With r2SCAN, we obtain for Ir3 Si7 in Im-3m, cubic a formation energy of -0.47 eV/atom. With r²SCAN+rVV10, we obtain for Cs3TlW2S8 in Pc a magnetic moment of 0.00 μB/atom. Calculations on WMn4Ni8Cd8 in P4/m with r2SCAN (remark: the magnetic order is undecided) yield a magnetic moment of 0.76 μB/atom. With r²SCAN+U, we obtain for Bi1 Mn1 O5 P1 in P21/c, monoclinic a formation energy of -2.18 eV/atom.